Calculated properties

Compound & Symmetry & Functional & Result \\
\hline
tetragonal Nb2 Pu1 Sb2 Si2 & I4/mmm & PBE & density 8.58 g/cm³; energy above competing phases 111 meV/atom; cohesive energy 5.02 eV/atom; states at Fermi level 0.77 per eV per atom \\
Li$_{4}$CrO$_{4}$ & Cmcm, No. 63 & r²SCAN & density 2.77 g/cm³; energy above competing phases 14 meV/atom; cohesive energy 4.52 eV/atom \\
KLuS$_{2}$ & R$\bar{3}$m, No. 166 & r2SCAN+rVV10 & density 4.74 g/cm³; energy above competing phases -198 meV/atom; cohesive energy 5.06 eV/atom \\
CsMnCl$_{4}$ & Cmcm, No. 63 & r2SCAN+U+rVV10 & density 3.08 g/cm³; states at Fermi level 0.099 per eV per atom \\